{"formula": "Ag2CaCl4", "sg": "No. 12", "xc": "r²SCAN+D3(BJ)", "remark": "doubtful", "hole eff. mass (directional harmonic avg.) [m_e]": 1.340}
{"formula": "Hf2GeN4", "sg": "No. 122", "case": "-1.2% uniaxial deformation along [001]", "xc": "PET-OMAD-S+D3(BJ) (machine-learned potential)", "mean atomic volume [Å³ per atom]": 12.2}